Calculated properties

[harmonic transition-state theory on optB88-vdW//rev-vdW-DF2] Al–N(CH₃)₂ bond cleavage in Al(N(CH₃)₂)F* to AlF* + N(CH₃)₂* on the Al-terminated (110) surface of D023-ZrAl₃ (remark: the same calculation in rev-vdW-DF2 missed its lab check on barriers): log10 of the rate constant of the forward reaction in s⁻¹ at 200 °C = 4.2, log10 of the rate constant of the forward reaction in s⁻¹ at 300 °C = 5.8, log10 of the rate constant of the forward reaction in s⁻¹ at 400 °C = 7.0, log10(k_rev/s⁻¹) at 300 °C, per site at unit coverages = 7.3
[harmonic transition-state theory on optB88-vdW//rev-vdW-DF2] CH₃CH₂OH* decomposition to CH₂CH₂OH* + H* over Rh(111) in the presence of coadsorbed ethylcyclopentadienyl (EtCp) at 1.9 nm⁻², surface cell area 1.57 nm² (remark: the same calculation in rev-vdW-DF2 missed its lab check on clean surfaces' barriers): log10 of the rate constant of the forward reaction in s⁻¹ at 200 °C = 4.0, log10 of the rate constant of the forward reaction in s⁻¹ at 300 °C = 5.3, log10 of the rate constant of the forward reaction in s⁻¹ at 400 °C = 6.3, log10(k_rev/s⁻¹) at 300 °C, per site at unit coverages = 6.6
[harmonic transition-state theory on optB88-vdW//rev-vdW-DF2] the reaction CH3C* → CH2C* + H* on Al-terminated NiAl(100) (remark: the same calculation in rev-vdW-DF2 missed its lab check on barriers): log10 of the rate constant of the forward reaction in s⁻¹ at 200 °C = 0.0, log10 of the rate constant of the forward reaction in s⁻¹ at 300 °C = 2.1, log10 of the rate constant of the forward reaction in s⁻¹ at 400 °C = 3.6, log10(k_rev/s⁻¹) at 300 °C, per site at unit coverages = 2.0
[harmonic transition-state theory on optB88-vdW//rev-vdW-DF2] surface SiH₃CH₃ splitting into CH₃ and SiH₃, all adsorbed, on Ni/Si-terminated NiSi(111) precovered with 1.7 CH₂CHCH₂ per nm², surface cell area 1.16 nm² (remark: the same calculation in rev-vdW-DF2 missed its lab check on clean surfaces' barriers): log10 of the rate constant of the forward reaction in s⁻¹ at 200 °C = -1.1, log10 of the rate constant of the forward reaction in s⁻¹ at 300 °C = 0.9, log10 of the rate constant of the forward reaction in s⁻¹ at 400 °C = 2.2, log10(k_rev/s⁻¹) at 300 °C, per site at unit coverages = -8.8, log10 of the probability of reaction per impinging gas molecule at 300 °C, provided the layer does not block it = -10.4
[harmonic transition-state theory on rev-vdW-DF2] bond scission in N(CH₃)₂* yielding CH₃NCH₂* + H* on Si-terminated NbSi₂(101̄2) after adsorption of an additional 13.7 Si atoms nm⁻², surface cell area 1.53 nm² (remark: this method missed its lab check on clean surfaces' barriers; the surface itself rearranges; the layer rearranges into a higher form than its reference, and a lower one may exist; the layer has a lower arrangement that the search missed): log10 of the rate constant of the forward reaction in s⁻¹ at 200 °C = 1.0, log10 of the rate constant of the forward reaction in s⁻¹ at 300 °C = 3.0, log10 of the rate constant of the forward reaction in s⁻¹ at 400 °C = 4.5
[harmonic transition-state theory on rev-vdW-DF2] elementary step COOH* → CO* + OH* over Al/Cu-terminated CuAl₂(101) (θ phase) (remark: this method missed its lab check on barriers; the saddle is mainly another motion than the bond's breaking): log10 of the rate constant of the forward reaction in s⁻¹ at 200 °C = 6.3, log10 of the rate constant of the forward reaction in s⁻¹ at 300 °C = 7.6, log10 of the rate constant of the forward reaction in s⁻¹ at 400 °C = 8.4, log10(k_rev/s⁻¹) at 300 °C, per site at unit coverages = 2.6
[harmonic transition-state theory on RPBE//rev-vdW-DF2] reaction Rh(Cp)* → Rh(cyclo[CCHCHCHCH])* + H* on Si-terminated MnP-type RhSi(011) (axes b < a < c) precovered with 15.2 Si per nm², surface cell area 1.58 nm² (remark: the surface itself rearranges): log10 of the rate constant of the forward reaction in s⁻¹ at 200 °C = -4.5, log10 of the rate constant of the forward reaction in s⁻¹ at 300 °C = -1.5, log10 of the rate constant of the forward reaction in s⁻¹ at 400 °C = 0.6
[harmonic transition-state theory on RPBE//rev-vdW-DF2] CH2CF2* → CHCF2* + H* on Ir(100): log10 of the rate constant of the forward reaction in s⁻¹ at 200 °C = 8.3, log10 of the rate constant of the forward reaction in s⁻¹ at 300 °C = 9.1, log10 of the rate constant of the forward reaction in s⁻¹ at 400 °C = 9.6, log10(k_rev/s⁻¹) at 300 °C, per site at unit coverages = 7.7, log10 of the reactive uptake coefficient per gas-surface collision at T = 300 °C = -1.5
[harmonic transition-state theory on rev-vdW-DF2] reaction Ru(C6H6)(chd)* + O* → Ru(C6H6)* + cyclo[CH(O)CH2CH2CHCHCH]* on Ru(10-15), chd: 1,3-cyclohexadiene (remark: this method missed its lab check on barriers; an adsorbate's ring lies on the surface, and has nearly left its metal; only an estimate, as no saddle converged): log10 of the forward rate coefficient in s⁻¹ per surface site at 200 °C, for unit coverages of the reactants = -7.9, log10 of the forward rate coefficient in s⁻¹ per surface site at 300 °C, for unit coverages of the reactants = -4.1, log10 of the forward rate coefficient in s⁻¹ per surface site at 400 °C, for unit coverages of the reactants = -1.4
[harmonic transition-state theory on RPBE//rev-vdW-DF2] CoH(PF₃)₄* fragmentation step giving CoH(PF₃)₃* + PF₃* on an Co(0001) slab (remark: it probably has a faster way to split; the saddle is mainly another motion than the bond's breaking; the reactant is unbound in this method, so this means little): log10 of the rate constant of the forward reaction in s⁻¹ at 200 °C = 2.0, log10 of the rate constant of the forward reaction in s⁻¹ at 300 °C = 3.7, log10 of the rate constant of the forward reaction in s⁻¹ at 400 °C = 5.0
[harmonic transition-state theory on r²SCAN+rVV10//rev-vdW-DF2] reaction CoCp(CO)2* → CoCp(CO)* + CO* on Si-terminated CoSi2(111) precovered with 8.1 H per nm², surface cell area 1.49 nm² (remark: the same calculation in rev-vdW-DF2 missed its lab check on clean surfaces' barriers; the layer has a lower arrangement that the search missed; may be too fast, as any rise to the separated fragments isn't counted): log10 of the rate constant of the forward reaction in s⁻¹ at 200 °C = 6.0, log10 of the rate constant of the forward reaction in s⁻¹ at 300 °C = 7.1, log10 of the rate constant of the forward reaction in s⁻¹ at 400 °C = 7.8, log10 of the probability of reaction per impinging gas molecule at 300 °C, provided the layer does not block it = -0.5
[harmonic transition-state theory on rev-vdW-DF2] B2* → 2 B* on Co/Si-terminated CoSi(100) (remark: this method missed its lab check on barriers; the surface itself rearranges; the saddle has no imaginary mode on a rigid slab): log10 of the rate constant of the forward reaction in s⁻¹ at 200 °C = -6.3, log10 of the rate constant of the forward reaction in s⁻¹ at 300 °C = -2.9, log10 of the rate constant of the forward reaction in s⁻¹ at 400 °C = -0.4
[harmonic transition-state theory on RPBE//rev-vdW-DF2] elementary step CH₃C(C)CH₂* → CH₃C(C)CH* + H* at the Al/Ru-terminated (110) surface of RuAl: log10 of the rate constant of the forward reaction in s⁻¹ at 200 °C = 6.7, log10 of the rate constant of the forward reaction in s⁻¹ at 300 °C = 7.7, log10 of the rate constant of the forward reaction in s⁻¹ at 400 °C = 8.4, log10(k_rev/s⁻¹) at 300 °C, per site at unit coverages = 7.5
[harmonic transition-state theory on r²SCAN+rVV10//rev-vdW-DF2] splitting of SiBr₃N(CH₃)₂* into N(CH₃)₂* and SiBr₃* on the Mo₅Si₃(110) surface with silicon as the outermost layer (remark: the same calculation in rev-vdW-DF2 missed its lab check on barriers; only an estimate, as no saddle converged; further bonds break past the saddle): log10 of the rate constant of the forward reaction in s⁻¹ at 200 °C = 11.8, log10 of the rate constant of the forward reaction in s⁻¹ at 300 °C = 11.9, log10 of the rate constant of the forward reaction in s⁻¹ at 400 °C = 11.9, log10(k_rev/s⁻¹) at 300 °C, per site at unit coverages = 1.6, log10 of the reactive uptake coefficient per gas-surface collision at T = 300 °C = -0.6
[harmonic transition-state theory on rev-vdW-DF2] splitting of CH₃CCH₂N(CH₃)CH₃* into N(CH₃)₂* and CH₃CCH₂* on the Ni₂Al₃(101̄1) surface with aluminum as the outermost layer (remark: this method missed its lab check on barriers): log10 of the rate constant of the forward reaction in s⁻¹ at 200 °C = 7.5, log10 of the rate constant of the forward reaction in s⁻¹ at 300 °C = 8.8, log10 of the rate constant of the forward reaction in s⁻¹ at 400 °C = 9.7, log10(k_rev/s⁻¹) at 300 °C, per site at unit coverages = 1.7
[harmonic transition-state theory on r²SCAN+rVV10//rev-vdW-DF2] reaction MoP* → Mo* + P* on Mo/N-terminated β-Mo2N(001) (remark: the same calculation in rev-vdW-DF2 missed its lab check on barriers): log10 of the rate constant of the forward reaction in s⁻¹ at 200 °C = 6.9, log10 of the rate constant of the forward reaction in s⁻¹ at 300 °C = 8.0, log10 of the rate constant of the forward reaction in s⁻¹ at 400 °C = 8.7, log10(k_rev/s⁻¹) at 300 °C, per site at unit coverages = 9.3
[harmonic transition-state theory on r²SCAN+rVV10//rev-vdW-DF2] the reaction Ta(HN(CH3)2)(NH)* → Ta(NH)* + HN(CH3)2* on N-terminated ε-TaN(10-11) (remark: the same calculation in rev-vdW-DF2 missed its lab check on barriers): log10 of the rate constant of the forward reaction in s⁻¹ at 200 °C = 4.2, log10 of the rate constant of the forward reaction in s⁻¹ at 300 °C = 5.8, log10 of the rate constant of the forward reaction in s⁻¹ at 400 °C = 6.9, log10(k_rev/s⁻¹) at 300 °C, per site at unit coverages = 4.3
[harmonic transition-state theory on RPBE//rev-vdW-DF2] Cl transfer to the surface (MoO₂Cl₂* → MoO₂Cl* + Cl*) on the Si-terminated (112) slab of tetragonal MoSi₂ with a preadsorbed I layer of 5.6 atoms nm⁻², surface cell area 1.24 nm² (remark: the surface itself rearranges; the layer rearranges into a higher form than its reference, and a lower one may exist; the search may have missed a lower arrangement of the layer; only an estimate, as no saddle converged; may be too fast, as any rise to the separated fragments isn't counted; further bonds break past the saddle; the reactant is unbound in this method, so this means little): log10 of the rate constant of the forward reaction in s⁻¹ at 200 °C = 7.7, log10 of the rate constant of the forward reaction in s⁻¹ at 300 °C = 8.6, log10 of the rate constant of the forward reaction in s⁻¹ at 400 °C = 9.2
[harmonic transition-state theory on RPBE//rev-vdW-DF2] surface reaction CH₂CH* → CH₂* + CH* on η2 CuAl(001) (Al/Cu termination, b < c < a setting): log10 of the rate constant of the forward reaction in s⁻¹ at 200 °C = -5.3, log10 of the rate constant of the forward reaction in s⁻¹ at 300 °C = -2.1, log10 of the rate constant of the forward reaction in s⁻¹ at 400 °C = 0.2, log10(k_rev/s⁻¹) at 300 °C, per site at unit coverages = -2.5
[harmonic transition-state theory on optB88-vdW//rev-vdW-DF2] the reaction Ti(N(CH3)2)2Cl2* → Ti(CH3NCH2)(N(CH3)2)Cl2* + H* on Si-terminated C49-TiSi2(021) (axes a < c < b) (remark: the same calculation in rev-vdW-DF2 missed its lab check on barriers; the barrier may be too low, as DFT didn't follow the whole path): log10 of the rate constant of the forward reaction in s⁻¹ at 200 °C = 5.1, log10 of the rate constant of the forward reaction in s⁻¹ at 300 °C = 6.4, log10 of the rate constant of the forward reaction in s⁻¹ at 400 °C = 7.3, log10(k_rev/s⁻¹) at 300 °C, per site at unit coverages = 3.9, log10 of the reactive uptake coefficient per gas-surface collision at T = 300 °C = -0.7
[harmonic transition-state theory on RPBE//rev-vdW-DF2] the reaction SiH3Br* → SiH2Br* + H* on Si-terminated ZrSi2(021) (axes c < a < b): log10 of the rate constant of the forward reaction in s⁻¹ at 200 °C = 10.3, log10 of the rate constant of the forward reaction in s⁻¹ at 300 °C = 10.7, log10 of the rate constant of the forward reaction in s⁻¹ at 400 °C = 10.9, log10(k_rev/s⁻¹) at 300 °C, per site at unit coverages = 1.6, log10 of the reactive uptake coefficient per gas-surface collision at T = 300 °C = -6.3
[harmonic transition-state theory on RPBE//rev-vdW-DF2] reaction Ti(N(CH3)2)3(Cp)* + H* → Ti(N(CH3)2)2(Cp)* + HN(CH3)2* on Si-terminated TiSi(210) (axes b < c < a) (remark: only an estimate, as no saddle converged; further bonds break past the saddle): log10 of the forward rate coefficient in s⁻¹ per surface site at 200 °C, for unit coverages of the reactants = -9.1, log10 of the forward rate coefficient in s⁻¹ per surface site at 300 °C, for unit coverages of the reactants = -5.3, log10 of the forward rate coefficient in s⁻¹ per surface site at 400 °C, for unit coverages of the reactants = -2.7, log10(k_rev/s⁻¹) at 300 °C, per site at unit coverages = -10.2
[harmonic transition-state theory on RPBE//rev-vdW-DF2] transformation of surface-bound Hf(NH₃)I₄ into surface-bound Hf(NH₂)(HI)I₃ on the hafnium/nitrogen-terminated (100) face of HfN: log10 of the rate constant of the forward reaction in s⁻¹ at 200 °C = -2.4, log10 of the rate constant of the forward reaction in s⁻¹ at 300 °C = 0.1, log10 of the rate constant of the forward reaction in s⁻¹ at 400 °C = 1.9, log10 k_r (s⁻¹) for the reverse reaction at 300 °C = 9.7
[harmonic transition-state theory on RPBE//rev-vdW-DF2] the reaction Mo((CH3)3CN)2Cl2* + H* → Mo((CH3)3CN)2Cl* + HCl* on Mo(110) precovered with 11.4 H per nm², 1.75 nm² cell (remark: only an estimate, as no saddle converged; may be too fast, as any rise to the separated fragments isn't counted): log10 of the forward rate coefficient in s⁻¹ per surface site at 200 °C, for unit coverages of the reactants = -12.6, log10 of the forward rate coefficient in s⁻¹ per surface site at 300 °C, for unit coverages of the reactants = -7.8, log10 of the forward rate coefficient in s⁻¹ per surface site at 400 °C, for unit coverages of the reactants = -4.4